Computed values

crystal & symmetry & case & functional & calculated maximum gap around the Fermi energy [eV] & calculated E_LUMO − E_HOMO [eV] \\
\hline
AuCs4H3 & Pmmm, no. 47 & silver on the gold site, 1-in-4 replacement & HSE & 1.934 & 1.934 \\
NiLi2O3 & C2/m, no. 12 & platinum on the nickel site, 1-in-8 replacement & HSE & 2.419 & 2.419 \\